Crystal; Case; Theory; Remark; Unrelaxed removal energy of neutral HfCl2 (all atoms fixed) [eV]
reconstructed clean monoclinic HfO2(001) after O → 2 Cl replacement at a density of 2.8 per nm²; recoil ejection of HfCl2 from the surface, collective kick of the HfCl2 unit (shared ligands in) along the surface normal, outward, 3 Hf–O and 2 Cl–Hf bonds to the surface, Hf at −2.27 Å relative to the highest atom, 1.06 nm² cell, 0 K; r²SCAN+rVV10 on r²SCAN geometries; not checked against measurements; 15.46